| Compound | Space group | System | Functional | Result |
|---|---|---|---|---|
| ZnSr₂Ba | P4mm, tetragonal | - | DFT-PBEsol | average volume per atom 41.3 Å³/atom |
| GaAgSc | P-6m2, hexagonal | -0.75% [1-100] uniaxial strain | DFT-HSE06 | DOS within ~0.2 eV of E_F 0.453 states/eV per atom; Fermi-surface average of v_F 5.851 10⁵ m/s; strain energy 0.452 meV per atom; uniaxial stress σ (positive in tension) -1.194 GPa |
| CdAg₂SiS₄ | Pmn2₁, orthorhombic | - | PET-OMAD-S+D3(BJ) (machine-learned potential) | modulus of rigidity (Hill average) 16.38 GPa; E_VRH 45.49 GPa; Poisson's ratio ν_H in the Hill approximation 0.389; polycrystalline longitudinal sound velocity 4.314 km/s; polycrystalline shear wave velocity 1.840 km/s; Debye temperature Θ_D from the average sound velocity 225.2 K |
| YCaSe₂ | P4/mmm, tetragonal | - | DFT-r2SCAN | DOS within ~0.2 eV of E_F 0.307 states/eV per atom; Fermi-surface average of v_F 7.744 10⁵ m/s; orientationally averaged unscreened plasma frequency 4.667 eV; free-carrier plasma energy in the ab plane 4.763 eV; c-axis Drude plasma frequency 4.470 eV; bulk resistivity × MFP, directional mean 18.75 10⁻¹⁶ Ω m² |